Calculated properties

crystal  space group  case  theory  remark  result
Al₃Hf  I4/mmm  suspended (001)-oriented film, 1.11 nm in thickness,, D0₂₂ structure, 5 atomic layers, Al-terminated on both faces, 300 K, current along [110]  PBEsol on rescaled r2SCAN geometries  not checked against measurements  G_ball/W 6.62 G₀/nm; specific ballistic conductance Gb/A 0.464 ×10¹⁵ S/m²; (G_bal/A)/(G_bal/A)_bulk 1.00; σ/σ_bulk (same constant τ) 0.700
Al₃Ru₂  I4/mmm  suspended (101)-oriented film, 1.26 nm in thickness,, 21-layer slab, Al-terminated on both sides, outermost Al–Al interlayer spacing 0.58 Å before relaxation, transport along [11̄1̄] at 300 K  r2SCAN  not checked against measurements  ballistic electrical conductance per unit width with a rigid -0.2 eV shift of the Fermi level 5.54 G₀/nm; ballistic electrical conductance per unit width with a rigid -0.1 eV shift of the Fermi level 5.39 G₀/nm; ballistic electrical conductance per unit width with a rigid +0.1 eV shift of the Fermi level 4.76 G₀/nm; ballistic electrical conductance per unit width with a rigid +0.2 eV shift of the Fermi level 3.83 G₀/nm
NTa  Fm3̄m  suspended (110)-oriented film, 0.78 nm in thickness,, 5-layer slab at 300 K, current in the [11̄0] direction  PBEsol on rescaled r2SCAN geometries  not checked against measurements  G_ball/W 7.74 G₀/nm; specific ballistic conductance Gb/A 0.775 ×10¹⁵ S/m²; (G_bal/A)/(G_bal/A)_bulk 0.465; σ/σ_bulk (same constant τ) 0.210; G↑/(G↑ + G↓) in the ballistic limit (↑ = majority spin) 56 %
NbP  I4₁md  suspended (112)-oriented film, 1.09 nm in thickness,, asymmetric slab of 10 atomic layers, ordered Cl adlayer of 3.4 atoms/nm² on the Nb-terminated top surface, T = 300 K, transport along [11̄0]  PBEsol + non-self-consistent spin-orbit coupling on rescaled r2SCAN geometries  not checked against measurements; functionals differ widely on its moments  G_ball/W 2.99 G₀/nm; specific ballistic conductance Gb/A 0.213 ×10¹⁵ S/m²; (G_bal/A)/(G_bal/A)_bulk 3.31; σ/σ_bulk (same constant τ) 1.31; ballistic conductance relative to the clean film along the same crystal direction 0.811
AlNb₃  Pm3̄n  suspended (100)-oriented film, 1.76 nm in thickness,, 13-atomic-layer slab, Al/Nb termination on both surfaces, T = 300 K, transport along the higher-conductivity in-plane <100> direction  PBEsol + non-self-consistent spin-orbit coupling on rescaled r2SCAN geometries  not checked against measurements; functionals differ widely on its moments  G_ball/W 10.1 G₀/nm; specific ballistic conductance Gb/A 0.451 ×10¹⁵ S/m²; (G_bal/A)/(G_bal/A)_bulk 0.499; σ/σ_bulk (same constant τ) 0.307
Rh  Fm-3m  free-standing 2.96 nm thick (110) film, 22 atomic layers, 300 K, current along [1-10]  r2SCAN  not checked against measurements; magnetic here, unlike the bulk, perhaps spuriously; functionals differ widely on its moments  G_ball/W 68.0 G₀/nm; specific ballistic conductance Gb/A 1.78 ×10¹⁵ S/m²; (G_bal/A)/(G_bal/A)_bulk 0.770; σ/σ_bulk (same constant τ) 0.650; G↑/(G↑ + G↓) in the ballistic limit (↑ = majority spin) 55 %
CoSi  P2₁3  suspended (100)-oriented film, 1.75 nm in thickness,, thickness: 32 atomic layers, both terminations: Co/Si, cut 0.87 Å above the next Co/Si layer, top-face adsorbate: N (ordered, 5.2 atoms/nm²), T: 300 K, current: in-plane <100> axis of higher conductance  r2SCAN  not checked against measurements; magnetic here, unlike the bulk, perhaps spuriously; functionals differ widely on its moments  ballistic electrical conductance per unit width with a rigid -0.2 eV shift of the Fermi level 4.20 G₀/nm; ballistic electrical conductance per unit width with a rigid -0.1 eV shift of the Fermi level 2.66 G₀/nm; ballistic electrical conductance per unit width with a rigid +0.1 eV shift of the Fermi level 3.87 G₀/nm; ballistic electrical conductance per unit width with a rigid +0.2 eV shift of the Fermi level 4.10 G₀/nm
Pt2Al3  P-3m1  free-standing 1.06 nm thick (01-12) film, 15 atomic layers, 300 K, current along [2-1-10]  RPBE on rescaled r2SCAN geometries  not checked against measurements  ballistic electrical conductance per unit width with a rigid -0.2 eV shift of the Fermi level 7.25 G₀/nm; ballistic electrical conductance per unit width with a rigid -0.1 eV shift of the Fermi level 6.95 G₀/nm; ballistic electrical conductance per unit width with a rigid +0.1 eV shift of the Fermi level 6.29 G₀/nm; ballistic electrical conductance per unit width with a rigid +0.2 eV shift of the Fermi level 5.46 G₀/nm
PdSi  Pnma  suspended (010)-oriented film, 1.38 nm in thickness,, 8-layer slab at 300 K, current in the [001] direction  PBEsol + non-self-consistent spin-orbit coupling on rescaled r2SCAN geometries  not checked against measurements  ballistic electrical conductance per unit width with a rigid -0.2 eV shift of the Fermi level 4.66 G₀/nm; ballistic electrical conductance per unit width with a rigid -0.1 eV shift of the Fermi level 5.24 G₀/nm; ballistic electrical conductance per unit width with a rigid +0.1 eV shift of the Fermi level 5.86 G₀/nm; ballistic electrical conductance per unit width with a rigid +0.2 eV shift of the Fermi level 6.37 G₀/nm
TaC  Fm-3m  free-standing 0.89 nm thick (100) film, 4 atomic layers, 300 K, current along [001]  PBEsol on rescaled r2SCAN geometries  not checked against measurements  ballistic electrical conductance per unit width with a rigid -0.2 eV shift of the Fermi level 9.82 G₀/nm; ballistic electrical conductance per unit width with a rigid -0.1 eV shift of the Fermi level 10.2 G₀/nm; ballistic electrical conductance per unit width with a rigid +0.1 eV shift of the Fermi level 10.8 G₀/nm; ballistic electrical conductance per unit width with a rigid +0.2 eV shift of the Fermi level 11.1 G₀/nm
Si₂Ta  P6₂22  suspended (101̄0)-oriented film, 0.78 nm in thickness,, 11-layer slab, Si-terminated on both sides, outermost Si–Si interlayer spacing 0.66 Å before relaxation, transport along [12̄10] at 300 K  PBEsol + non-self-consistent spin-orbit coupling on rescaled r2SCAN geometries  not checked against measurements  G_ball/W 2.69 G₀/nm; specific ballistic conductance Gb/A 0.267 ×10¹⁵ S/m²; (G_bal/A)/(G_bal/A)_bulk 0.719; σ/σ_bulk (same constant τ) 0.409
Al3Zr  I4/mmm  free-standing 0.44 nm thick (101) film, D023 structure, 9 atomic layers, both faces Al-terminated and cut 0.49 Å above the next Al layer, 300 K, current along [1-1-1]  PBEsol on rescaled r2SCAN geometries  not checked against measurements; the relaxation wasn't fully converged; functionals differ widely on its moments  ballistic electrical conductance per unit width with a rigid -0.2 eV shift of the Fermi level 2.77 G₀/nm; ballistic electrical conductance per unit width with a rigid -0.1 eV shift of the Fermi level 3.10 G₀/nm; ballistic electrical conductance per unit width with a rigid +0.1 eV shift of the Fermi level 2.77 G₀/nm; ballistic electrical conductance per unit width with a rigid +0.2 eV shift of the Fermi level 2.94 G₀/nm
Pt  Fm3̄m  suspended (111)-oriented film, 1.13 nm in thickness,, thickness: 5 atomic layers, top-side adsorbate: ordered N at 7.5 atoms/nm², temperature: 300 K, transport direction: [101̄]  RPBE on rescaled PBEsol geometries  not checked against measurements  ballistic electrical conductance per unit width with a rigid -0.2 eV shift of the Fermi level 18.7 G₀/nm; ballistic electrical conductance per unit width with a rigid -0.1 eV shift of the Fermi level 19.6 G₀/nm; ballistic electrical conductance per unit width with a rigid +0.1 eV shift of the Fermi level 15.3 G₀/nm; ballistic electrical conductance per unit width with a rigid +0.2 eV shift of the Fermi level 12.6 G₀/nm
Re  P63/mmc  free-standing 0.72 nm thick (10-10) film, 6 atomic layers, both faces Re-terminated and cut 0.80 Å above the next layer, 300 K, current along [1-210]  r2SCAN  not checked against measurements  ballistic electrical conductance per unit width with a rigid -0.2 eV shift of the Fermi level 14.0 G₀/nm; ballistic electrical conductance per unit width with a rigid -0.1 eV shift of the Fermi level 13.1 G₀/nm; ballistic electrical conductance per unit width with a rigid +0.1 eV shift of the Fermi level 11.8 G₀/nm; ballistic electrical conductance per unit width with a rigid +0.2 eV shift of the Fermi level 11.8 G₀/nm
AlOs  Pm3̄m  suspended (110)-oriented film, 0.64 nm in thickness,, 3-layer slab at 300 K, current in the [001] direction  r2SCAN  not checked against measurements  G_ball/W 10.1 G₀/nm; specific ballistic conductance Gb/A 1.23 ×10¹⁵ S/m²; (G_bal/A)/(G_bal/A)_bulk 0.977; σ/σ_bulk (same constant τ) 0.570
Ti  P6₃/mmc  suspended (101̄1)-oriented film, 1.11 nm in thickness,, 10 atomic layers thick, both Ti surface layers 0.37 Å above the subsurface layer as cut, current in the [112̄3̄] direction at 300 K  RPBE on rescaled r2SCAN geometries  not checked against measurements; functionals differ widely on its moments  ballistic electrical conductance per unit width with a rigid -0.2 eV shift of the Fermi level 4.27 G₀/nm; ballistic electrical conductance per unit width with a rigid -0.1 eV shift of the Fermi level 4.05 G₀/nm; ballistic electrical conductance per unit width with a rigid +0.1 eV shift of the Fermi level 4.40 G₀/nm; ballistic electrical conductance per unit width with a rigid +0.2 eV shift of the Fermi level 4.24 G₀/nm
MoSi2  I4/mmm  free-standing 1.19 nm thick (101) film, 12 atomic layers, both faces Si-terminated and cut 0.99 Å above the next Mo layer, with 7.4 Cl atoms/nm² adsorbed in an ordered layer on the top face, 300 K, current along [1-1-1]  PBEsol on rescaled r2SCAN geometries  not checked against measurements; the adsorbed atoms are so close that they probably repel and overlap  ballistic electrical conductance per unit width with a rigid -0.2 eV shift of the Fermi level 3.44 G₀/nm; ballistic electrical conductance per unit width with a rigid -0.1 eV shift of the Fermi level 3.66 G₀/nm; ballistic electrical conductance per unit width with a rigid +0.1 eV shift of the Fermi level 3.03 G₀/nm; ballistic electrical conductance per unit width with a rigid +0.2 eV shift of the Fermi level 2.61 G₀/nm
Cu  Fm3̄m  suspended (110)-oriented film, 1.14 nm in thickness,, thickness: 9 atomic layers, top-side adsorbate: ordered Cl at 5.5 atoms/nm², temperature: 300 K, transport direction: [001]  PBEsol on rescaled r2SCAN geometries  not checked against measurements  ballistic electrical conductance per unit width with a rigid -0.2 eV shift of the Fermi level 10.8 G₀/nm; ballistic electrical conductance per unit width with a rigid -0.1 eV shift of the Fermi level 11.0 G₀/nm; ballistic electrical conductance per unit width with a rigid +0.1 eV shift of the Fermi level 11.8 G₀/nm; ballistic electrical conductance per unit width with a rigid +0.2 eV shift of the Fermi level 11.6 G₀/nm
AlPt  P2₁3  suspended (100)-oriented film, 0.73 nm in thickness,, thickness: 6 atomic layers, both terminations: Al/Pt, cut 0.92 Å above the next Al/Pt layer, top-face adsorbate: N (ordered, 4.2 atoms/nm²), T: 300 K, current: in-plane <100> axis of higher conductance  RPBE on rescaled r2SCAN geometries  not checked against measurements  G_ball/W 3.42 G₀/nm; specific ballistic conductance Gb/A 0.358 ×10¹⁵ S/m²; (G_bal/A)/(G_bal/A)_bulk 1.54; σ/σ_bulk (same constant τ) 1.34; ballistic conductance relative to the clean film along the same crystal direction 0.747
Co  P6₃/mmc  suspended (0001)-oriented film, 1.19 nm in thickness,, thickness: 6 atomic layers, top-side adsorbate: ordered H at 9.6 atoms/nm², temperature: 300 K, transport direction: [11̄00]  PBEsol  not checked against measurements  ballistic electrical conductance per unit width with a rigid -0.2 eV shift of the Fermi level 15.6 G₀/nm; ballistic electrical conductance per unit width with a rigid -0.1 eV shift of the Fermi level 16.4 G₀/nm; ballistic electrical conductance per unit width with a rigid +0.1 eV shift of the Fermi level 17.7 G₀/nm; ballistic electrical conductance per unit width with a rigid +0.2 eV shift of the Fermi level 18.8 G₀/nm
RuSi  Pm3̄m  suspended (110)-oriented film, 1.44 nm in thickness,, 7-layer slab at 300 K, current in the [11̄0] direction  RPBE on rescaled r2SCAN geometries  not checked against measurements  ballistic electrical conductance per unit width with a rigid -0.2 eV shift of the Fermi level 11.0 G₀/nm; ballistic electrical conductance per unit width with a rigid -0.1 eV shift of the Fermi level 9.82 G₀/nm; ballistic electrical conductance per unit width with a rigid +0.1 eV shift of the Fermi level 8.14 G₀/nm; ballistic electrical conductance per unit width with a rigid +0.2 eV shift of the Fermi level 7.75 G₀/nm
PTa  I4₁md  suspended (001)-oriented film, 0.57 nm in thickness,, asymmetric slab of 4 atomic layers, ordered N adlayer (9 atoms/nm²) on the Ta-terminated top surface, 300 K, transport along the higher-conductivity in-plane <100> direction  PBEsol + non-self-consistent spin-orbit coupling on rescaled r2SCAN geometries  not checked against measurements  ballistic electrical conductance per unit width with a rigid -0.2 eV shift of the Fermi level 6.57 G₀/nm; ballistic electrical conductance per unit width with a rigid -0.1 eV shift of the Fermi level 7.51 G₀/nm; ballistic electrical conductance per unit width with a rigid +0.1 eV shift of the Fermi level 4.94 G₀/nm; ballistic electrical conductance per unit width with a rigid +0.2 eV shift of the Fermi level 4.28 G₀/nm
Au  Fm3̄m  suspended (111)-oriented film, 1.19 nm in thickness,, thickness: 5 atomic layers, top-side adsorbate: ordered F at 6.8 atoms/nm², temperature: 300 K, transport direction: [101̄]  PBEsol + non-self-consistent spin-orbit coupling on rescaled r2SCAN geometries  not checked against measurements  G_ball/W 9.52 G₀/nm; specific ballistic conductance Gb/A 0.626 ×10¹⁵ S/m²; (G_bal/A)/(G_bal/A)_bulk 0.683; σ/σ_bulk (same constant τ) 0.522; ballistic conductance relative to the clean film along the same crystal direction 0.664
HfSi₂  Cmcm  suspended (110)-oriented film, 0.83 nm in thickness,, 14-layer slab, Si-terminated on both sides, outermost Si–Si interlayer spacing 0.38 Å before relaxation, transport along [001] at 300 K  PBEsol on rescaled r2SCAN geometries  not checked against measurements  G_ball/W 4.61 G₀/nm; specific ballistic conductance Gb/A 0.434 ×10¹⁵ S/m²; (G_bal/A)/(G_bal/A)_bulk 1.03; σ/σ_bulk (same constant τ) 0.631